DFT results

DFT (r2SCAN) gives tetragonal CeGdAs (I4/mmm) a 400–700 nm absorption cross section per volume of a sphere in water in the small-particle limit of 15 μm²/μm³ and a 700–1350 nm absorption cross section per volume of a sphere in water in the small-particle limit of 6.5 μm²/μm³.
DFT (r2SCAN) gives orthorhombic Sc$_2$Pd$_3$Si$_2$ (Pbam) a worst-axis resistivity scaling figure of merit ρ$_0$ × λ of 43.1 ×10⁻¹⁶ Ω m².